Compound & Functional & Remark & Result \\
\hline
single W adatom on one layer of pseudomorphic Mo on Ru(0001) & transition-state theory on RPBE with r2SCAN+rVV10's prefactor & not checked against measurements; the added element's arrangement is assumed & rate per path of hopping in the easiest direction (25 °C) 2.1e+07 s⁻¹; rate per path of hopping in the easiest direction (100 °C) 2.2e+08 s⁻¹; rate per path of hopping in the easiest direction (250 °C) 3e+09 s⁻¹; rate per path of hopping in the easiest direction (400 °C) 1.3e+10 s⁻¹ \\
isolated Mo adatom on Cu(111) under 3% biaxial compressive strain & transition-state theory on r2SCAN+rVV10 & not checked against measurements; only a scale, as the barrier is under 3 kT & rate per path of hopping in the easiest direction (25 °C) 6.7e+11 s⁻¹; rate per path of hopping in the easiest direction (100 °C) 7.2e+11 s⁻¹; rate per path of hopping in the easiest direction (250 °C) 7.9e+11 s⁻¹; rate per path of hopping in the easiest direction (400 °C) 8.3e+11 s⁻¹ \\
Cu_1 on Ir(100) & transition-state theory on PBEsol with r2SCAN+rVV10's prefactor & the same calculation in r2SCAN+rVV10 missed its lab check on barriers & rate per path of hopping in the easiest direction (25 °C) 1.1 s⁻¹; rate per path of hopping in the easiest direction (100 °C) 350 s⁻¹; rate per path of hopping in the easiest direction (250 °C) 260000 s⁻¹; rate per path of hopping in the easiest direction (400 °C) 1e+07 s⁻¹ \\
isolated Ru adatom on W(110) under 1.5% biaxial compressive strain & transition-state theory on r2SCAN+rVV10 & not checked against measurements & rate per path of hopping in the easiest direction (25 °C) 0.0016 s⁻¹; rate per path of hopping in the easiest direction (100 °C) 1.7 s⁻¹; rate per path of hopping in the easiest direction (250 °C) 4800 s⁻¹; rate per path of hopping in the easiest direction (400 °C) 400000 s⁻¹ \\
a single Cu adatom on Mo(110) under 1.5% of biaxial compression & transition-state theory on r2SCAN+rVV10 & not checked against measurements & rate per path of hopping in the easiest direction (25 °C) 5.5e+07 s⁻¹; rate per path of hopping in the easiest direction (100 °C) 4e+08 s⁻¹; rate per path of hopping in the easiest direction (250 °C) 3.9e+09 s⁻¹; rate per path of hopping in the easiest direction (400 °C) 1.4e+10 s⁻¹ \\
Cu monomer on Ta(110) with a quarter of the first-layer atoms replaced by Si & transition-state theory on r2SCAN+rVV10 & not checked against measurements; the added element's arrangement is assumed & rate per path of hopping in the easiest direction (25 °C) 7.9 s⁻¹; rate per path of hopping in the easiest direction (100 °C) 1800 s⁻¹; rate per path of hopping in the easiest direction (250 °C) 860000 s⁻¹; rate per path of hopping in the easiest direction (400 °C) 2.6e+07 s⁻¹ \\
Ni adatom on bare NiAl(110) & transition-state theory on rev-vdW-DF2 with r2SCAN+rVV10's prefactor & the same calculation in r2SCAN+rVV10 missed its lab check on barriers & rate per path of hopping in the easiest direction (25 °C) 330000 s⁻¹; rate per path of hopping in the easiest direction (100 °C) 8.6e+06 s⁻¹; rate per path of hopping in the easiest direction (250 °C) 3.6e+08 s⁻¹; rate per path of hopping in the easiest direction (400 °C) 2.8e+09 s⁻¹ \\
a single Fe adatom on bare TiN(111), ending in Ti & transition-state theory on r2SCAN+rVV10 with rev-vdW-DF2's prefactor & this method missed its lab check on barriers; functionals disagree on its spin; the slab's magnetism may be an artefact & rate per path of hopping in the easiest direction (25 °C) 1.5e+10 s⁻¹; rate per path of hopping in the easiest direction (100 °C) 4e+10 s⁻¹ \\
a single Au adatom on Si(100)-(2×1), with one Cl on each dimer atom & transition-state theory on r2SCAN+rVV10 & this method missed its lab check on barriers; it lies within the top layers, so is no ordinary adatom & rate per path of hopping in the easiest direction (25 °C) 2.9e+10 s⁻¹ \\
Cu adatom on bare RuO$_{2}$(110) & transition-state theory on rev-vdW-DF2 & the same calculation in r2SCAN+rVV10 missed its lab check on barriers & rate per path of hopping in the easiest direction (25 °C) 4.2e+07 s⁻¹; rate per path of hopping in the easiest direction (100 °C) 3.9e+08 s⁻¹; rate per path of hopping in the easiest direction (250 °C) 4.9e+09 s⁻¹; rate per path of hopping in the easiest direction (400 °C) 2e+10 s⁻¹ \\
Ag_1 on Co(0001) & transition-state theory on r2SCAN+rVV10 with RPBE's prefactor & this method missed its lab check on barriers; only a scale, as the barrier is under 3 kT & rate per path of hopping in the easiest direction (25 °C) 2e+11 s⁻¹; rate per path of hopping in the easiest direction (100 °C) 2.7e+11 s⁻¹; rate per path of hopping in the easiest direction (250 °C) 3.9e+11 s⁻¹; rate per path of hopping in the easiest direction (400 °C) 4.7e+11 s⁻¹ \\
a single O adatom on bare tetragonal W2N(001), of the β-Mo2N type & transition-state theory on r2SCAN+rVV10 with rev-vdW-DF2's prefactor & this method missed its lab check on barriers; the slab's magnetism may be an artefact; the surface is metastable, as it has a lower form & rate per path of hopping in the easiest direction (25 °C) 470 s⁻¹; rate per path of hopping in the easiest direction (100 °C) 46000 s⁻¹; rate per path of hopping in the easiest direction (250 °C) 9e+06 s⁻¹; rate per path of hopping in the easiest direction (400 °C) 1.7e+08 s⁻¹ \\
Mo_1 on Mg(0001) & transition-state theory on RPBE with r2SCAN+rVV10's prefactor & the same calculation in r2SCAN+rVV10 missed its lab check on barriers; only a scale, as the barrier is under 3 kT & rate per path of hopping in the easiest direction (25 °C) 3e+11 s⁻¹; rate per path of hopping in the easiest direction (100 °C) 3.9e+11 s⁻¹; rate per path of hopping in the easiest direction (250 °C) 5.2e+11 s⁻¹; rate per path of hopping in the easiest direction (400 °C) 6.1e+11 s⁻¹ \\
a single Co adatom on Ti(0001) & transition-state theory on PBEsol & the same calculation in r2SCAN+rVV10 missed its lab check on barriers; the program warned about an electronic state; functionals disagree on its spin & rate per path of hopping in the easiest direction (25 °C) 6.2e+07 s⁻¹; rate per path of hopping in the easiest direction (100 °C) 5.4e+08 s⁻¹; rate per path of hopping in the easiest direction (250 °C) 6.4e+09 s⁻¹; rate per path of hopping in the easiest direction (400 °C) 2.5e+10 s⁻¹ \\
single Si adatom on θ-TaN(0001), with a full layer of NH in the places of the next N & transition-state theory on r2SCAN+rVV10 & this method missed its lab check on barriers; the program warned about an electronic state; the slab's magnetism may be an artefact; an idealized termination; the prefactor is assumed, and may be tenfold off & rate per path of hopping in the easiest direction (25 °C) 1.6 s⁻¹; rate per path of hopping in the easiest direction (100 °C) 700 s⁻¹; rate per path of hopping in the easiest direction (250 °C) 740000 s⁻¹; rate per path of hopping in the easiest direction (400 °C) 3.8e+07 s⁻¹ \\
single Mo adatom on monolayer WSe$_{2}$ & transition-state theory on rev-vdW-DF2 with r2SCAN+rVV10's prefactor & the same calculation in r2SCAN+rVV10 missed its lab check on barriers; only a scale, as the barrier is under 3 kT & rate per path of hopping in the easiest direction (250 °C) 1.3e+11 s⁻¹; rate per path of hopping in the easiest direction (400 °C) 2.2e+11 s⁻¹ \\
lone Rh adatom on Rh(111) strained biaxially by +3% & transition-state theory on RPBE with PBEsol's prefactor & not checked against measurements; the program warned about an electronic state; functionals disagree on its spin & rate per path of hopping in the easiest direction (25 °C) 9.4e+07 s⁻¹; rate per path of hopping in the easiest direction (100 °C) 7.8e+08 s⁻¹; rate per path of hopping in the easiest direction (250 °C) 8.7e+09 s⁻¹; rate per path of hopping in the easiest direction (400 °C) 3.3e+10 s⁻¹ \\
In adatom on bare InAs(110) & transition-state theory on HSE06//r2SCAN+rVV10 with r2SCAN+rVV10's prefactor & the same calculation in r2SCAN+rVV10 missed its lab check on barriers; only a scale, as the barrier is under 3 kT & rate per path of hopping in the easiest direction (400 °C) 7.1e+10 s⁻¹ \\